VSiO3 (space group C2/c, no. 15) was studied in DFT-r2SCAN (remark: not the ground state), where its net spin moment equals 0.6 μB per atom.
A (100)-oriented surface of Fe7Ir intermetallic (space group I4/mmm, no. 139) (thickness t = 4.0 Å) was studied in r2SCAN+rVV10, where its net spin moment equals 2.7 μB per atom.
Within DFT-PBEsol, a (11-20)-oriented surface of RuCo3Ni3 intermetallic (space group R3m, no. 160) (thickness t = 5.0 Å) is found to have a net spin moment of 1.0 μB per atom.
Within DFT-r2SCAN, the yttrium cobalt antimonide YCoSb2 (space group P4/nmm, no. 129) is found to have a net spin moment of 0.3 μB per atom.
Within DFT-PBEsol, a (001)-oriented surface of potassium tetrachloroferrate(III) (KFeCl4) (space group P21/c, no. 14) (thickness t = 9.7 Å) is found to have a net spin moment of 0.8 μB per atom.
Within rVV10, a sheet of Co2TeO3Cl2 (space group P21/m) (1 layer) is found to have a net spin moment of 0.8 μB per atom.
Cu4MnTe2Se2 (space group C2, no. 5) was studied in DFT-PBEsol, where its net spin moment equals 0.3 μB per atom.
Nd2CuZn4Ga3 intermetallic (space group P-4m2, no. 115) was studied in DFT-r2SCAN, where its net spin moment equals 0.7 μB per atom.
Within DFT-r2SCAN, the (10-10) surface of TaMnGe (space group P-62m) (5.6 Å film) is found to have a net spin moment of 1.1 μB per atom.
Within DFT-r2SCAN, the lithium lanthanum rhenium oxide LiLa2ReO6 (space group P21/c, no. 14) is found to have a net spin moment of 0.2 μB per atom.
Pt2Pd2Ni5 intermetallic (space group C2/m, no. 12) was studied in DFT-HSE06, where its net spin moment equals 0.7 μB per atom.
A (110)-oriented surface of FeCo5Al4 intermetallic (space group P4/mmm, no. 123) (thickness t = 8.0 Å) was studied in DFT-r2SCAN, where its net spin moment equals 0.7 μB per atom.